Calculated properties

Within mBEEF, a (110)-oriented surface of ZrPdAg intermetallic (I4mm, #107) (d_slab = 12.3 Å) (remark: doubtful: it includes the strain energy of another functional's geometry) is found to have a surface energy γ of 1.34 J/m^2.

Within GGA-PBEsol, a (100)-oriented surface of Pt₇Ga₂Sn intermetallic (I4/mmm, #139) (d_slab = 8.1 Å) is found to have a surface energy γ of 1.78 J/m^2.

the ordered PtGe₀.₅Sn₀.₅(100) surface (Pmmn, #59) (d_slab = 11.9 Å) was studied in HSE (remark: doubtful: it includes the strain energy of another functional's geometry), where its surface energy γ equals 1.10 J/m^2.

Within GGA-PBEsol, a (001)-oriented surface of lithium barium tantalum nitride Li₃Ba₂TaN₄ (C2/c, #15) (d_slab = 14.4 Å) is found to have a surface energy γ of 0.91 J/m^2.